Computed values

Crystal, Functional, Remark, "Site-exchange rate per path with a top-layer atom, 25 °C [s⁻¹]", "Site-exchange rate per path with a top-layer atom, 100 °C [s⁻¹]", "Site-exchange rate per path with a top-layer atom, 250 °C [s⁻¹]", "Site-exchange rate per path with a top-layer atom, 400 °C [s⁻¹]"
one Cu adatom on Cu(100) with substitutional Ta at x = 0.25 in the first atomic layer, transition-state theory on PBEsol with r2SCAN+rVV10's prefactor, "not checked against measurements; the adatom is partly embedded, or the surface buckles under it; the added element's arrangement is assumed; the prefactor is assumed, and may be tenfold off", 4.3e+08, 2.8e+09, 2.3e+10, 7.3e+10